* Sc$_{4}$AuGa$_{3}$ (space group P4/mmm, #123), neutral Au antisite on the Ga site (site 1 of 2), 32-atom cell, chemical potentials of the pure elements: PET-OMAD-S (machine-learned potential) E$_{f}$ -0.31 eV
* In$_{2}$Ga$_{2}$AsSb$_{3}$ (space group Pm, #6), Ge substitutional on In (site 2 of 2), substitution level 1/8: HSE06 theoretical energy gap between occupied and unoccupied states 0.000 eV
* MgScAlO$_{4}$ (space group Imma, #74), neutral Sc monovacancy, 28-atom supercell: PBEsol total magnetic moment per cell 3 μB, maximum atom-resolved spin moment 0.387 μB
* CeCoSb$_{2}$ (100) (space group P4/nmm, #129), film 8.6 angstroms in thickness: PBEsol E$_{surf}$ 1.01 J/m^2
* Bi4AlGa3O12 (space group P2): PBEsol atomic volume 13.7 A^3/atom
* SrAuAg2 (space group R3m), Mg substituting for Ag (10-fold site), 1 in 16: r2SCAN length of lattice vector a 4.696 Å, c-axis lattice parameter 15.60 Å, average of the 10 shortest interatomic distances from the doping site 3.057 Å, per-atom volume change ΔV/V$_{0}$ 0.864 %
* ZrCoCu$_{2}$ (100) (space group I4/mmm, #139), film 3.6 angstroms in thickness: HSE06 theoretical band gap E$_{g}$ 0.00 eV
* ScZrPSe (11$\bar{2}$0) (space group R3m, #160), film 7.3 angstroms in thickness: PET-OMat-S (machine-learned potential) E$_{surf}$ 1.22 J/m^2